Calculated properties

Crystal	Symmetry	Case	Functional	Remark	Result
(110) ZnRhIrSi surface	F-43m	10.4 Å film	HSE06	doubtful: it includes the strain energy of another functional's geometry	E_surf 1.34 J/m2
Sc4Pt2AgZn	R-3m	(11-20) surface, 9.3 Å film	AM05	doubtful: it includes the strain energy of another functional's geometry	E_surf 1.45 J/m2
Co6MgSbAs3	P-6m2	neutral antisite Mg on the Co sublattice (Mg_Co) (4-fold site), 33-atom cell	r2SCAN+rVV10	-	average DOS within approximately ±0.4 eV of the Fermi level 0.501 states/eV per atom; spin polarization P close to the Fermi level -4.15 %; total magnetization of the cell 13.72 μB; largest atomic spin magnetic moment 1.325 μB
SnNb2Ti	F-43m	-	vdW-DF3-opt2	doubtful: it includes the strain energy of another functional's geometry	E_f -0.16 eV atom⁻¹
Zn4Cu4Au	I4/mmm	-	HSE06	-	average DOS within approximately ±0.4 eV of the Fermi level 0.234 states/eV per atom
Fe3Co	Cmmm	neutral Co vacancy, 32-atom cell	PBEsol	-	average DOS within approximately ±0.4 eV of the Fermi level 0.791 states/eV per atom; spin polarization P close to the Fermi level 7.26 %; total magnetization of the cell 69.84 μB; largest atomic spin magnetic moment 2.642 μB
PbCa2I6	P-31m	neutral interstitial H atom (H_i), 27-atom cell, from the pure elements	r2SCAN+rVV10	-	defect formation energy 2.10 eV
(101) Ti6CSb2 surface	Fm-3m	9.6 Å film	r²SCAN	-	computed band gap Eg 0.00 eV
(10-10) D019 InTi3 surface	-	10.1 Å film	HSE06	-	WF 4.22 eV
Rh2PtS4	I41/amd	As-for-S substitution (As_S), 1 in 16	r²SCAN	-	substitution energy 0.49 eV
(100) Ga2Ti2Mg surface	P4/mbm	3.5 Å film	SevenNet-0 (machine-learned potential)	-	E_surf 1.59 J/m2
(010) Tl5LaTe4 surface	C2/m	4.6 Å film	r²SCAN	-	E_vac − E_VBM 4.92 eV
Hf5ZrS3	R3	-	HSE06	-	average DOS within approximately ±0.4 eV of the Fermi level 0.236 states/eV per atom; ΔE_mix vs. P-3m1 Zr2S and P-3m1 Hf2S -0.212 meV/atom
Cu4Rh	I4/m	neutral missing Rh atom (v_Rh), 30-atom cell, Rh-rich	AM05	doubtful: it includes the strain energy of another functional's geometry	defect formation energy 1.32 eV
IrBa2O4	I4/mmm	Sn-for-Ir substitution (Sn_Ir), 1 in 5	r²SCAN	-	substitution energy -3.36 eV
chalcopyrite AlAgTe2	-	S-for-Te substitution (S_Te), 1 in 16	PBEsol	-	substitution energy -0.68 eV